Simulation summary

Crystal & Case & Method & Remark & min E$_{seg}$ vs. substitutional solute in bulk CoSi$_2$ (E$_{seg}$ < 0: segregation favored) [eV] \\
\hline
Ni-for-Si substitution at the β-Si$_3$N$_4$(0001)/Si-terminated CoSi$_2$(111) CSL interface & one solute per 0.49 nm² of interface, lattice-matched at 4:1 surface cells with a 0° twist, mismatch strain of -1.2% and -1.2% taken up by Si$_3$N$_4$ & r2SCAN meta-GGA & not checked against measurements; an idealized interface, with no sites tried inside the Si3N4; depends on the coverage, as the cell is narrow & -0.35 \\
Sb substitution for Si at the Si-terminated CoSi$_2$(111) ∥ bcc Ta(110) CSL interface & A = 1.22 nm² per solute, coincidence lattice of 5:8 surface meshes, azimuthal rotation 24.7°, Ta strained by 0.5% and -1.5% & r2SCAN meta-GGA & not checked against measurements; an idealized interface, with no sites tried inside the Ta & 0.05 \\